the second transition state in the aqueous oxidation of the Ga-As bond of Ga(OH)2(H2O)-AsH2 (a cluster model of GaAs) by HO2⁻, 3 further explicit waters, etchant at 1 mol/L, multistep oxidation; at this point: H transfer by B3LYP-D4/C-PCM => distance between the central Ga and the leaving As 2.570 angstrom, abs(ν_imag) 309 cm^-1
acetylacetonate release Rh(C₂H₄)₂(acac)* → Rh(C₂H₄)₂* + acac* on rhodium (100), acac: acetylacetonate by optB88-vdW//rev-vdW-DF2 (remark: the same calculation in rev-vdW-DF2 missed its lab check; DFT didn't follow the whole path) => activation barrier relative to the adsorbed reactant 0.76 eV, ETS relative to the gas-phase reactant -2.21 eV
monoclinic zirconia in P2₁/c, Pt(Zr) center, charge -3, spin 1/2, about C1 symmetry, nucleus: O with 4 Zr at 2.10 to 2.30 Å, 4.63 Å from the atom with the most spin by DD-PBE0 on HSE06 geometries (remark: this charge is never the stable one) => Fermi contact hyperfine coupling a_iso of ¹⁷O -4.44 MHz, anisotropic ¹⁷O hyperfine coupling constant b (A∥ = a + 2b) -1.15 MHz, electric quadrupole interaction constant eQV_zz/h of O-17 -0.75 MHz, N↑ − N↓ in the atom's Voronoi cell 0.008 electrons
Mo at the symmetric Σ9 (221)[11̄0] tilt GB in Ir (fcc), substitutional (Ir replaced), solute loading 1.13 atoms per nm² by r2SCAN + Landauer transport (remark: this method missed its lab check on pure metals' clean boundaries; may not be converged) => change in specific resistance relative to the clean grain boundary 0.047 fΩ m², Sharvin-corrected specific resistance 0.682 fΩ m², average electron reflection coefficient 57.1 %, area-normalized Landauer conductance 0.8384 ×10¹⁵ S/m²
amorphous indium zinc oxide with an atomic In:Zn ratio of 2:1, In atom (bonded to 5 O; 3.96 Å from the defect) at interstitial H (charge -1; as H on metal; nearest metals Zn at 1.6 Å, Zn at 2.4 Å, In at 2.7 Å, In at 3.3 Å and In at 3.4 Å) by DFT (r2SCAN) (remark: not checked against measurements; a learned potential made the glass; usually not the lowest form at this charge; without the cell's charged background, about 0.2 eV higher per unit of positive charge; with the core hole its sign may differ) => initial-state In 1s core-level binding energy shift relative to the In average in the defect-free film 0.01 eV, change in the atom's initial-state In 1s binding energy on introducing the defect -0.10 eV
α-cristobalite SiO2(101) with 4.9 single silanols per nm², reaction O-AlEt2* + O3 → O-AlEt(CH2CH2-OOOH)* (oxidant's insertion; following O-H* + AlEt3 → O-AlEt2* + C2H6; the grafted Al is bonded to one O and one OH of the surface), 1.63 nm² cell by r2SCAN+rVV10 (remark: not checked against measurements; a higher saddle may lie on the way; a lower path may exist; a spin crossing wasn't calculated; one determinant describes ozone poorly) => ΔETS with reactants at infinite separation as reference -0.72 eV, barrier for the back reaction out of an intermediate 1.79 eV
hydroxylated α-Al₂O₃(0001) (15.3 bridging OH/nm²), In atom (bonded to 3 I, and to 3 O of the surface) of intact adsorbed InI3, surface coverage 0.73 nm⁻² by r2SCAN ΔSCF on r2SCAN+rVV10 geometries (remark: its lab check passed, but had no case like this; its calibration, in a metal, may not carry over) => BE(In 3d5/2) relative to E_vac of the surface prior to adsorption (single-line experimental calibration) 449.19 eV
tetragonal MoSi₂(110)/graphene-bilayer coincidence interface with Cl replacing Si, most compressed Si site substituted, 1 solute/0.71 nm², supercell of 4:13 surface cells, relative rotation 13.9°, strain in graphene 2.1% and 1.8% by r2SCAN+rVV10 (remark: not checked against measurements; an idealized interface, with no sites tried inside the graphene) => impurity segregation energy with respect to a substitutional lattice site in bulk MoSi₂ (negative if bound) -0.41 eV
InP (indium phosphide), O(P)-Si(In) complex, charge 0, Cs symmetry, local vibrational mode: the highest of 8, mainly a stretch of Si-O by DFT (r2SCAN) => proportion of the vibrational mode's kinetic energy localised on the oxygen of the defect 0.63, proportion of the vibrational mode's kinetic energy localised on the silicon of the defect 0.37, tilt of the defect O atom's oscillation direction away from ⟨111⟩ 15 °
amorphous gallium zinc oxide with an atomic Ga:Zn ratio of 2:1, O atom (bonded to 2 Ga and 1 Zn; 3.81 Å from the defect) at interstitial H (charge -1; as a hydroxyl; nearest metals Ga at 2.4 Å, Zn at 2.5 Å, Zn at 2.7 Å, Ga at 3.2 Å and Ga at 3.2 Å) by DFT (r2SCAN) (remark: not checked against measurements; a learned potential made the glass; metals trap two of the electrons; without the cell's charged background, about 0.2 eV higher per unit of positive charge; with the core hole its sign may differ) => initial-state O 1s core-level binding energy shift relative to the O average in the defect-free film -0.21 eV, change in the atom's initial-state O 1s binding energy on introducing the defect -0.18 eV
bare Cu(111), C atom (bonded to 2 H and 2 C; one of 2 alike) of intact adsorbed BuSH, coverage 1.14 per nm² by PBEsol ΔSCF on r2SCAN+rVV10 geometries (remark: not checked against measurements; the hole is probably overscreened in this small cell) => core-level C 1s binding-energy shift (relative to C bonded to 2 H and 2 C in gaseous BuSH, the lower in binding energy of 2 such, after adding the adsorbate-free surface's work function) -0.90 eV
intermediate of the gas-phase ligand exchange Mo(CH2CHCH2)Cp(CO)2 + Al(CH3)3 → Mo(CH3)Cp(CO)2 + Al(CH2CHCH2)(CH3)2, spin singlet, original and newly formed bonds coexisting by ωB97X-D3(BJ) => Al–C separation for the bond created by the reaction 2.19 angstrom, Mayer bond order of the Al–C bond formed in the reaction 0.67
a shorted capacitor of wurtzite Al0.67Sc0.33N (0001) between Pt(111) electrodes, 8 cation planes thick, ordered alloy with zigzag chains of the rarer cation, fcc Pt strained to fit the film, single domain, with 1/3 O added for each outermost cation at its top interface, polarized toward the top interface, planes counted from the interface that the polarization points away from by r2SCAN+rVV10 (remark: not checked against measurements; an interface reacted) => layer-resolved density of states at EF for cation layer 1 0.022 per eV per cation, layer-resolved density of states at EF for cation layer 2 0.0035 per eV per cation, layer-resolved density of states at EF for cation layer 3 0.00036 per eV per cation, layer-resolved density of states at EF for cation layer 4 8.1e-05 per eV per cation, layer-resolved density of states at EF for cation layer 5 6.3e-05 per eV per cation, layer-resolved density of states at EF for cation layer 6 0.00023 per eV per cation
clean Pt(111) surface, band of the symmetric Pt-O stretch of O bonded to three Pt (one mode per cell) at the reacting site after the step MoO2Cl2 → MoOCl2* + O*, 1.1 nm² supercell by r2SCAN+rVV10 (remark: the product may have lower forms) => average interatomic distance in the bonds that stretch 2.035 angstrom, Cartesian force constant of the bonded pair projected onto the bond axis 8.1 eV/Å²
gaseous BiPh3, name: triphenylbismuth by G0W0@ωB97X-D3(BJ)//ωB97X-D3(BJ) (remark: not checked against measurements) => IE of occupied level 8, numbered from the top with degenerate levels merged 12.6 eV, IE of occupied level 9, numbered from the top with degenerate levels merged 13.3 eV, IE of occupied level 10, numbered from the top with degenerate levels merged 14.3 eV, IE of occupied level 11, numbered from the top with degenerate levels merged 14.8 eV, IE of occupied level 12, numbered from the top with degenerate levels merged 15.1 eV, IE of occupied level 13, numbered from the top with degenerate levels merged 16.5 eV
GaN (gallium nitride), Mn(Ga)-Nᵢ complex, charge -1, spin 2, about Cs symmetry, nucleus: Ga with 4 N at 1.89 to 1.96 Å, 3.21 Å from the atom with the most spin, mean of 2 alike by PBEsol on HSE06 geometries (remark: the isotropic part lacks core polarization) => ⁶⁹Ga isotropic hyperfine coupling 11.1 MHz, anisotropic part (A∥ − a_iso)/2 of the ⁶⁹Ga hyperfine interaction 0.51 MHz
cubic Sc2O3 in Ia-3, vacancy of Sc next to interstitial H, charge 0, C1 symmetry, atom: the defect's H, with 1 O as neighbours by DFT (r2SCAN) => on-site force constant along the stiffest axis (all other atoms fixed) 41.6 eV/Å², on-site force constant along the intermediate principal axis (all other atoms fixed) 2.79 eV/Å², on-site force constant along the softest direction (all other atoms fixed) 1.65 eV/Å², EZP(H) − EZP(D) in the harmonic approximation 86 meV
clean GaAs(110) surface, Al atom (bonded to 3 C, and to As of the surface) of intact adsorbed AlEt3, surface coverage 0.74 nm⁻² by r2SCAN ΔSCF on r2SCAN+rVV10 geometries (remark: not checked against measurements; partly dissociated, with a bond stretched by over 18%) => Al 2p3/2 BE shift vs. Al bonded to 3 C in AlEt3(g) -0.79 eV, initial-state part of the Al 2p3/2 shift (relative to Al bonded to 3 C in gaseous AlEt3) 1.37 eV, final-state (screening) part of the Al 2p3/2 shift (relative to Al bonded to 3 C in gaseous AlEt3) -2.16 eV
thermal ALD of CuAl2 on Al/Cu-terminated θ-CuAl2(101) from [CuI]3, then AlH3(N(CH3)3), doses: 10 Pa for 2 s then 100 Pa for 10 s, with 5 s purges by a mean-field microkinetic model on r2SCAN+rVV10//rev-vdW-DF2 (worse than guessing on published processes) (remark: this model missed its lab check; growth may be false or begin too cold, as the functionals may put it too far downhill; growth from the precursor alone may be false; some by-products' volatility is assumed; saturation is unsure, as dense layers rebuild the surface; unlimited, CVD-like growth from an endless supply of gas, off the film's composition; the co-reactant alone keeps depositing its own metal) => net Al atom uptake per ALD cycle at 300 °C 1.2e+07 atoms/nm², net Cu atom uptake per ALD cycle at 300 °C 140000 atoms/nm², net Al atom uptake per ALD cycle at 400 °C 1.1e+07 atoms/nm², net Cu atom uptake per ALD cycle at 400 °C 240000 atoms/nm²
CH₃CH₂OH* → CH₂CH₂OH* + H* on Ru(0001) precovered with 1.3 hfac nm⁻², 1.59 nm² cell, hfac: hexafluoroacetylacetonate by rev-vdW-DF2 (remark: this method missed its lab check on clean surfaces' barriers; any barrier to entering the layer is left out) => ETS relative to the gas-phase reactant -0.57 eV
oxygen vacancy near the interface of germanium (001) with SiO₂, 2-coordinated site (all Si) in amorphous SiO₂, 5.3 Å away from interface 2 by TASK (remark: one site in one model; one charge is only metastable; the same calculation in HSE06 missed its lab check) => thermodynamic transition level ε(+2/+1) relative to the Ge valence band maximum -0.95 eV, thermodynamic transition level ε(+2/0) relative to the Ge valence band maximum -1.98 eV, thermodynamic transition level ε(+1/0) relative to the Ge valence band maximum -3.00 eV
InGaZnO₄ (space group R3m) doped with 1.4×10²¹ cm⁻³ Sc on 11.1% of the In sites, periodically doped crystal with unmixed Ga and Zn layers, dopants neutral, r2SCAN cell kept as before doping by DFT (r2SCAN) (remark: not checked against measurements) => average relative lattice constant change expected on relaxing the supercell -0.093 %, (c − c₀)/c₀ expected on cell optimisation -0.078 %, lattice strain perpendicular to the c axis upon cell relaxation -0.100 %, lattice strain Δa/a0 normalised by the number of dopant atoms per unit volume -0.68 Å³, calculated change in Eg due only to the lattice strain from the dopants 0.010 eV
hydroxylated monoclinic HfO2(001), with 7.6 bridging OH per nm², ordered monolayer of the silanetriol C10H7F17O3Si (O-H* + R-Si(OH)3 → O-Si(OH)2R* + H2O, R = 1H,1H,2H,2H-perfluorodecyl), 3.79 molecules per nm², 1 per cell by BEEF-vdW on rev-vdW-DF2 geometries (remark: this kind of calculation missed its lab check; such changes were mostly too negative; the silanes aren't cross-linked) => vacuum level shift ΔE_vac on coating, excluding band bending 1.33 eV
bare GaP(110), recoil ejection of P from the surface, kick along the outward normal to the P atom, which has 4 P-Ga bonds to the surface and lies 2.13 Å below the highest atom, 1.25 nm² cell at 0 K by r2SCAN molecular dynamics (remark: not checked against measurements) => estimated residual outward kinetic energy of P after escape, for a recoil energy of 11.29 eV 0.75 eV, estimated residual outward kinetic energy of P after escape, for a recoil energy of 11.62 eV 1.58 eV, estimated residual outward kinetic energy of P after escape, for a recoil energy of 12.99 eV 3.87 eV
bare (101̄0) facet of hexagonal wurtzite ZnO, surface Zn atom (bonded to 3 O, and to N of the adsorbate; 0.1 Å above the adsorbate-free surface's top heavy atom; one of 2 alike) beside the adsorbed product of the step SiH(NMe2)3 → SiH(NMe2)2* + NMe2*, surface coverage 0.75 nm⁻² by HSE06 ΔSCF on r2SCAN+rVV10 geometries (remark: its lab check passed, but had no case like this; the product may have lower forms) => binding energy offset of the zinc 2p3/2 photoemission peak from the substrate's own peak -0.19 eV
amorphous Si₃N₄ with F and NH surface densities of 4.3 and 4.3 nm⁻², respectively, etch step (*N)2(*NH)SiF + HF(g) + HF(g) → (*N)(*NH)SiF2 + *NH + HF(g) (HF breaking the Si-N back bond (to *N), with a second HF as the proton's relay), fourfold-coordinated Si, initially 1.59 Å from F and 1.69/1.80/1.84 Å from its N neighbors, 1.80 Å bond dissociates, 1.16 nm² simulation cell by HSE06-D3(BJ)//r2SCAN+rVV10 (remark: a ligand bridges two atoms, which the equation doesn't show; its edge-sharing tetrahedra may be unusually reactive; one patch of a glass that a learned potential made; one site of one small amorphous model; the surface is metastable, as it has a lower form) => calculated electronic band gap of the thin slab model at the end of the step, including surface states, with any evolved gas removed 5.12 eV, E_HOMO of the reacted slab (E_vac = 0, any gas product removed) -7.03 eV, lowest unoccupied eigenvalue of the reacted slab, referenced to the vacuum level, with no gas-phase products present -1.90 eV
In₂O₃ (amorphous), O atom (bonded to 4 In; 2.80 Å from the defect) at interstitial H (charge -1; as H on metal; nearest metals In at 2.0 Å, In at 2.1 Å, In at 2.4 Å, In at 2.8 Å and In at 3.3 Å) by LAK on r2SCAN geometries (remark: such values missed their lab check; a learned potential made the glass; usually not the lowest form at this charge) => ¹⁷O quadrupole coupling C_Q (eQV_zz/h) -2.74 MHz
the gas-phase protolysis SiCl4 + (CH3)2NNH2 → SiCl3NHN(CH3)2 + HCl by ωB97M-V//ωB97X-D3(BJ) => enthalpy change of the reaction at 298 K 6.1 kJ mol⁻¹, reaction Gibbs energy ΔrG at 100 °C and 1 bar 11.7 kJ mol⁻¹, reaction Gibbs energy ΔrG at 200 °C and 1 bar 14.0 kJ mol⁻¹, reaction Gibbs energy ΔrG at 300 °C and 1 bar 16.2 kJ mol⁻¹, reaction Gibbs energy ΔrG at 400 °C and 1 bar 18.3 kJ mol⁻¹
Si(100)-(2×1), with one OH and one H on each dimer, and every OH on the same side of the row, S atom (in O2S; bonded to 2 O) of reacted SO2 (inserted into a surface Si-Si bond), coverage 0.85 per nm² by r2SCAN+rVV10 (remark: the surface is metastable, as it has a lower form; other products may be lower) => distance from S to its nearest bonded O neighbour 1.62 angstrom, max. S-O bond distance 1.64 angstrom, Δz above the uppermost heavy atom of the adsorbate-free surface 0.3 angstrom
the intermediate in the aqueous oxidation of the Si-Ge bond of SiH(GeH3)(OH)-GeH3 (a cluster model of SiGe) by H2O2 with F⁻, 3 further explicit waters, etchant at 1 mol/L, its parts already together, multistep oxidation; at this point: adduct by B3LYP-D4/C-PCM => distance between the central Si and the leaving Ge 2.405 angstrom
wurtzite AlN in P63mc, Y on Al's site next to Zr on Al's site, charge 0, spin 1/2, about Cs symmetry, nucleus: Zr with 5 N at 2.05 to 2.72 Å, part of the defect and with the most spin by hybrid DFT (HSE06) (remark: hardly checked against measurements for such a metal; much of the isotropic part may be the PAW potential's error; the isotropic part is numerically unsure by about 3 MHz; the orbital term is left out, and may be large; the isotropic part lacks core polarization) => zirconium-91 principal hyperfine coupling (smallest in magnitude) 36.1 MHz, ⁹¹Zr principal hyperfine coupling constant of intermediate magnitude 54.0 MHz, ⁹¹Zr principal hyperfine coupling constant of largest magnitude 91.6 MHz
initially bare diamond(100), with symmetric dimers (2×1), then modified (added F: 7.9 per nm²), recoil ejection of F from the surface, outermost F atom with 1 F-C bond to the surface, recoil along the outward surface normal, 1.01 nm² cell, 0 K by HSE06 on r2SCAN geometries (remark: the same calculation in r2SCAN missed its lab check on differences between elements' cohesive energies) => unrelaxed removal energy of neutral F (all atoms fixed) 5.03 eV